Computed values

Task: estimate the r²SCAN result for La2HfO5 (C2/c).
Answer: DOS effective mass md* of the conduction band 0.93 m_0, effective density of states in the conduction band at 300 K 2.3e+19 per cm³, energy distance from the lowest conduction band to the next 0.61 eV, effective mass (holes) 2.7 m_0, hole density-of-states effective mass 6.5 m_0 and NV (300 K) 4.2e+20 per cm³

Q: What does r2SCAN+U give for nickelpicromerite (K2Ni(SO4)2·6H2O)?
A: The per-atom electron population of the occupied K(3p) states is 6.0, the occupied K 3p band centre relative to the VBM is -11.25 eV, the per-atom electron population of the occupied Ni(3d) states is 8.2, the occupied Ni 3d band centre relative to the VBM is -1.82 eV, the per-atom electron population of the occupied H(1s) states is 0.4 and the occupied H 1s band centre relative to the VBM is -7.13 eV.